In2SnSe in I-42d by HSE06+D3 → net spin moment 0.00 μB/atom
Sr2PdBe in R3m by r2SCAN+rVV10 → net spin moment 0.00 μB/atom
intermetallic Rh5Pt in Cmmm by r2SCAN → net spin moment 0.00 μB/atom
WMo7F48 in Immm by HSE06+D3 → net spin moment 0.00 μB/atom
Sc5Te3 (scandium telluride) in Pnma by r2SCAN → net spin moment 0.00 μB/atom
intermetallic Zr2Zn3Ga in Fmmm by r2SCAN → net spin moment 0.00 μB/atom
AgK5O2Se in P4/mmm by r2SCAN+rVV10 → net spin moment 0.00 μB/atom
MgTeO4 in P2_1/c by r2SCAN → net spin moment 0.00 μB/atom
double perovskite ZrMgLa2O6 by HSE06 → net spin moment 0.00 μB/atom
CdMnI4 (cadmium manganese iodide) in C2/m by r2SCAN+U+rVV10 → net spin moment 0.00 μB/atom
Ca3InN3 (calcium indium nitride) in P6_3/m by r2SCAN → net spin moment 0.00 μB/atom
Mn2VO5 in C2/c by r2SCAN+rVV10 → net spin moment 0.00 μB/atom
In7AlSb8 in F-43m by HSE06+D3 → net spin moment 0.00 μB/atom
Hf15RhSi16 in Cm by r2SCAN → net spin moment 0.00 μB/atom
Li12AgPa3Se16 in C2 by r2SCAN → net spin moment 0.00 μB/atom
Sc4AgS2 in Cmcm by r2SCAN → net spin moment 0.00 μB/atom
HfGe2O6 in C2/c by r2SCAN+rVV10 → net spin moment 0.00 μB/atom
TlSmW2O8 (thallium samarium tungsten oxide) in C2/c by r2SCAN (remark: 4f moments left out) → net spin moment 0.00 μB/atom
PtMg8Cu16Ge7Te32 in I-42m by r2SCAN+rVV10 → net spin moment 0.00 μB/atom
Ba3Ga4O9 (barium gallium oxide) in P-1 by HSE06 → net spin moment 0.00 μB/atom
YTa3N6 (yttrium tantalum nitride) in Pnma by r2SCAN → net spin moment 0.00 μB/atom
PrRuSi (praseodymium ruthenium silicide) in P4/nmm by r2SCAN (remark: 4f moments left out) → net spin moment 0.00 μB/atom
BaBPO5 in P3221 by r2SCAN → net spin moment 0.00 μB/atom
Bi3Ge6MoO18 in P3 by r2SCANh (remark: the magnetic order is undecided) → net spin moment 0.11 μB/atom